DFT results

| formula | system | theory | remark | result |
|---|---|---|---|---|
| a regular Si atom (as a self-trapping site) near the interface of amorphous HfO2 on amorphous SiO2 | 2.2 Å into the amorphous SiO2 from interface 1, at a site bonded to 4 O | TASK | one site in one model; the same calculation in HSE06 missed its lab check | thermodynamic transition level ε(0/-2) relative to the valence band maximum of amorphous HfO2 5.31 eV |
| an O vacancy near the interface of amorphous La2O3 on amorphous HfO2 | 4.9 Å into the amorphous La2O3 from interface 1, at a site bonded to 4 La | HSE | one site in one model; the glass itself may hold the carrier; this method missed its lab check | thermodynamic transition level ε(-1/-2) relative to the valence band maximum of amorphous HfO2 5.28 eV; depth of the (-1/-2) defect level below the conduction band edge of amorphous HfO2 0.28 eV |
| H interstitial in the interfacial region of HfO2 on In-terminated (001) InAs | 2.1 Å into the InAs from interface 1, the upper cation-terminated (001) face of InAs against HfO2, bonded to 1 As at charge +1, bonded to 1 In at charge -1 | HSE | one site in one model; one charge is only metastable; this method missed its lab check | thermodynamic transition level ε(+1/-1) relative to the valence band maximum of amorphous HfO2 3.51 eV; depth of the (+1/-1) defect level below the conduction band edge of amorphous HfO2 2.04 eV; (0/-1) charge transition level above the VBM of InAs 0.87 eV; Ec − E(0/-1), InAs -0.63 eV; thermodynamic transition level ε(0/-1) relative to the valence band maximum of amorphous HfO2 3.36 eV; depth of the (0/-1) defect level below the conduction band edge of amorphous HfO2 2.20 eV |
| an O vacancy near the interface of amorphous HfO2 on amorphous Al2O3 | 0.9 Å into the amorphous Al2O3 from interface 1 | HISS | one site in one model; a metastable level in HSE06; the same calculation in HSE06 missed its lab check | thermodynamic transition level ε(+1/0) relative to the valence band maximum of amorphous HfO2 4.04 eV |
| Zn_Hf near the a-HfO2/a-InGaZnO4 interface | distance to interface 2 = 1.3 Å, in a-HfO2, O coordination number 6 | HSE | one site in one model; includes a wider rearrangement of the stack; involves a charge at which the stack's own anions bond to each other; this method missed its lab check | thermodynamic transition level ε(0/-2) relative to the valence band maximum of amorphous HfO2 1.63 eV; depth of the (0/-2) defect level below the conduction band edge of amorphous HfO2 3.93 eV |